DFT results

Experimentally, MnAs (P63/mmc) has a density of 6.18 g/cm³. With DFT (r2SCAN), we obtain for alpha-MnAs in P63/mmc a density of 6.20 g/cm³, a formation energy ΔEcp relative to the most competing phases of -66 meV atom⁻¹, a cohesive energy of 3.49 eV atom⁻¹ and a density of states at the Fermi energy of 0.40 per eV per atom.
Calculations on Hf7ZrO16(100) surface in I-4m2 with DFT (r2SCAN) yield a surface formation energy of 1.55 J/m².
Calculations on the (110) surface of TiTaMo in I4mm with DFT (r2SCAN) yield a vacuum work function of 4.65 eV.
Calculations on KSr15MgAl7Nb8O48 in R3m (element: H) with DFT (r2SCAN) yield a calculated band gap after filling with hydrogen of 0.00 eV.
Calculations on Ba15EuNi16O32 in Pm with r2SCAN+U (remark: the magnetic order is undecided) yield a site magnetic moment (max.) of 6.66 μB, a volume magnetization μ0M of 0.08 T and an energy gain of the FM state over the most stable alternative spin configuration of 0.0 meV per magnetic atom.
With r2SCAN+U+rVV10, we obtain for NaNi2AlO6 in P1 a calculated min. direct gap of 1.99 eV.
Calculations on SrMgB2O5 in Pbca with DFT (r2SCAN) yield a mean atomic volume of 10.8 Å^3/atom.
With hybrid DFT (HSE06), we obtain for Ga9Sb7Se9 in P3 a calculated electronic band gap of 1.26 eV.
With r2SCAN+rVV10, we obtain for Cs4Pr6OsI13(22-1) surface in C2/m a surface formation energy of 0.24 J/m².
Calculations on Ca7La16BeSn8O48 in P1 with hybrid DFT (HSE06) yield an E_form of -2.88 eV atom⁻¹.
With DFT (r2SCAN), we obtain for Ti12SiN16 in I-43m an E_form of -1.71 eV atom⁻¹.
With DFT-PBEsol, we obtain for BiMg2ScO6 in R3 an incompressibility of 143 GPa.
Calculations on Pt2Ge in P-3 with DFT (r2SCAN) yield a mean atomic volume of 15.6 Å^3/atom.
Calculations on KCuCO3 in Ibca with DFT (r2SCAN) yield a density of 3.37 g/cm³, a formation energy ΔEcp relative to the most competing phases of 16 meV atom⁻¹ and a cohesive energy of 4.94 eV atom⁻¹.
Calculations on the (013) surface of K2CuVSe4 in Fddd with DFT (r2SCAN) yield a surface formation energy of 0.19 J/m².
Calculations on Ta3Nb3Sn2 in P4mm with DFT (r2SCAN) yield a mean atomic volume of 19.1 Å^3/atom.
Calculations on La2RuIr5 in P-3m1 with r2SCAN+rVV10 yield a density of 15.25 g/cm³, a formation energy ΔEcp relative to the most competing phases of 114 meV atom⁻¹, a cohesive energy of 7.12 eV atom⁻¹ and a density of states at the Fermi energy of 0.82 per eV per atom.
With r2SCAN+rVV10, we obtain for CdAl2SiAs4(121) surface in I-4 a surface formation energy of 0.89 J/m².
Calculations on Rb2GeCl4(101) surface in P2_12_12 with r2SCAN+rVV10 yield a surface formation energy of 0.22 J/m².
Calculations on CaCo3As8O16 in P2/m with r2SCAN+U yield a rigidity modulus of 24 GPa and a tensile modulus of 62 GPa.
Calculations on HfMo2O8 in P-31c with r2SCAN+rVV10 yield an incompressibility of 35 GPa.
Calculations on Hf2N2Po in Immm with DFT (r2SCAN) yield a rigidity modulus of 55 GPa and a tensile modulus of 143 GPa.
With DFT (r2SCAN), we obtain for PtBe in P2_13 a rigidity modulus of 74 GPa and a tensile modulus of 198 GPa.
With DFT (r2SCAN), we obtain for Sr2[B(OH)4](PO4) in I-4 a mean atomic volume of 10.3 Å^3/atom.